In2GaAs3(100) slab (No. 119), 8.4 Å film
functional: DFT-PBEsol
specific surface energy: 0.58 J/m2

wurtzite InP (P63mc), (10-10) surface, 14.4 Å film
functional: DFT-PBEsol
specific surface energy: 0.61 J/m2
experiment: InP (F-43m): surface energy = 0.86 J/m² (single crystal, (110) face, indentation bend fracture)

Cd2Zn3S4Se(11-20) slab (No. 160), 7.9 Å film
functional: DFT (LDA)
remark: doubtful: it includes the strain energy of another functional's geometry
specific surface energy: 0.51 J/m2

ordered Hf0.5Zr0.5N(010) slab (No. 12), 6.4 Å film
functional: PET-OMAD-S (machine-learned potential)
specific surface energy: 2.84 J/m2

w-BN (P63mc), (11-20) surface, 7.7 Å film
functional: DFT-PBEsol
remark: doubtful: it includes the strain energy of another functional's geometry
specific surface energy: 2.50 J/m2

Sr2Ca2Bi2O(100) slab (No. 44), 4.8 Å film
functional: PBE+D3
remark: doubtful: it includes the strain energy of another functional's geometry
specific surface energy: 0.82 J/m2

MgZr2O5(001) slab (No. 63), 10.4 Å film
functional: PW91
remark: doubtful: it includes the strain energy of another functional's geometry
specific surface energy: 1.43 J/m2

MgPb(001) slab (No. 51), 16.0 Å film
functional: DFT (LDA)
remark: doubtful: it includes the strain energy of another functional's geometry
specific surface energy: 0.57 J/m2

MnAu4(110) slab (No. 87), 4.6 Å film
functional: PET-OMat-S (machine-learned potential)
specific surface energy: 0.95 J/m2

TiTaSi2(100) slab (No. 71), 3.6 Å film
functional: WC
remark: doubtful: it includes the strain energy of another functional's geometry
specific surface energy: 2.27 J/m2

hcp copper(0001) slab, 8.4 Å film
functional: PET-OMat-S (machine-learned potential)
specific surface energy: 1.41 J/m2
experiment: Cu (Fm-3m): mean surface energy = 1.73 J/m²

AlAs (aluminum arsenide), (110) face, 4.1 Å film
functional: PET-MAD-S 1.6 (machine-learned potential)
specific surface energy: 0.67 J/m2

NiFe(100) slab (No. 59), 5.0 Å film
functional: DFT-PBEsol
specific surface energy: 2.69 J/m2

zinc-blende cadmium selenide(110) slab, 6.6 Å film
functional: LAK
remark: doubtful: it includes the strain energy of another functional's geometry
specific surface energy: 0.43 J/m2

BSbO4(100) slab (No. 82), 7.2 Å film
functional: DFT (LDA)
remark: doubtful: it includes the strain energy of another functional's geometry
specific surface energy: 1.34 J/m2

PrFe2GaSb(100) slab (No. 107), 6.1 Å film
functional: SevenNet-l3i5 (machine-learned potential)
specific surface energy: 1.05 J/m2

Mo (molybdenum), (111) face, 8.1 Å film
functional: DFT-PBEsol
specific surface energy: 3.42 J/m2
experiment: Mo (bcc, Im-3m): mean surface energy = 2.2 J/m²

Ta2O5 (tantalum pentoxide) (No. 65), (010) face, 13.1 Å film
functional: PET-OMAD-S (machine-learned potential)
specific surface energy: 0.76 J/m2

Li2AgF6(100) slab (No. 136), 7.1 Å film
functional: DFT-PBE
remark: doubtful: it includes the strain energy of another functional's geometry
specific surface energy: 0.35 J/m2

LaScSi(100) slab (No. 139), 4.3 Å film
functional: WC
remark: doubtful: it includes the strain energy of another functional's geometry
specific surface energy: 1.24 J/m2

tetragonal strontium titanate(100) slab (No. 140), 11.1 Å film
functional: SevenNet-l3i5 (machine-learned potential)
specific surface energy: 0.90 J/m2

WMoC(001) slab (No. 14), 12.2 Å film
functional: r2SCAN+rVV10
remark: doubtful: it includes the strain energy of another functional's geometry
specific surface energy: 3.51 J/m2

CuPt-ordered In0.5Ga0.5Sb(11-20) slab, 4.5 Å film
functional: DFT-r2SCAN
specific surface energy: 0.38 J/m2

HfTi2N3(10-10) slab (No. 164), 7.9 Å film
functional: BLYP
remark: doubtful: it includes the strain energy of another functional's geometry
specific surface energy: 2.26 J/m2

2H-silver(11-20) slab, 5.7 Å film
functional: DFT-PBE
remark: doubtful: it includes the strain energy of another functional's geometry
specific surface energy: 0.90 J/m2
experiment: Ag (Fm-3m): mean surface energy = 1.14 J/m²

LaHg2 (P6/mmm), (11-20) surface, 12.5 Å film
functional: WC
remark: doubtful: it includes the strain energy of another functional's geometry
specific surface energy: 0.99 J/m2

Sc2TiSiO7(010) slab (No. 8), 8.6 Å film
functional: DFT (LDA)
specific surface energy: 1.46 J/m2

Au (gold), (001) face, 12.4 Å film
functional: DFT-PBE
remark: doubtful: it includes the strain energy of another functional's geometry
specific surface energy: 0.86 J/m2
experiment: Au (Fm-3m): mean surface energy = 1.41 J/m² (near melting point)

BaMnGe (P4/nmm), (100) surface, 5.9 Å film
functional: SevenNet-l3i5 (machine-learned potential)
specific surface energy: 0.44 J/m2

orthorhombic perovskite cesium lead bromide(010) slab, 4.7 Å film
functional: PBEsol+D3
specific surface energy: 0.27 J/m2

TiCoNi2Al2(010) slab (No. 38), 6.1 Å film
functional: PET-OMat-S (machine-learned potential)
remark: doubtful: the cell's symmetry or starting geometry may have kept it from a lower structure
specific surface energy: 1.72 J/m2

NiAs-type chromium monotelluride(11-20) slab (No. 194), 8.1 Å film
functional: DFT-r2SCAN
remark: doubtful: it includes the strain energy of another functional's geometry
specific surface energy: 0.45 J/m2